DFT results

At the r2SCAN ΔSCF on r2SCAN+rVV10 geometries level, a C atom (in C6H15HfO3; bonded to 3 H and C; one of 3 alike) of the adsorbed product of the step O-H* + Hf(OEt)4 → O-Hf(OEt)3* + EtOH on SiO2(101) (α-cristobalite, single SiOH: 4.9 nm⁻²) (coverage 0.61 per nm²) (remark: not checked against measurements; the product may have lower forms) shows a core-level C 1s binding-energy shift (relative to C bonded to 3 H and C in gaseous Hf(OEt)4) of -0.35 eV, an initial-state part of the C 1s shift (relative to C bonded to 3 H and C in gaseous Hf(OEt)4) of 0.32 eV and a final-state (screening) part of the C 1s shift (relative to C bonded to 3 H and C in gaseous Hf(OEt)4) of -0.67 eV.